According to ωB97M-V//r²SCAN+rVV10, the reaction La(OH)* + Cl* + H2O(g) → La(OH)2* + HCl(g) at a top La atom (originally bonded to 8 Cl) on LaCl3(10-10) (1.96 nm² cell) (remark: not checked against measurements) has an energy change on ligand uptake of 0.29 eV.